{"compound": "AuIn2", "space_group": "Fm-3m", "method": "optB88-vdW", "isotropic modulus of rigidity [GPa]": 16.4, "Young's modulus of a randomly oriented polycrystal [GPa]": 44.5, "effective isotropic Poisson ratio": 0.361, "elastic stiffness constant C11 [GPa]": 74.2, "elastic stiffness constant C12 [GPa]": 43.0, "elastic stiffness constant C13 [GPa]": 43.0}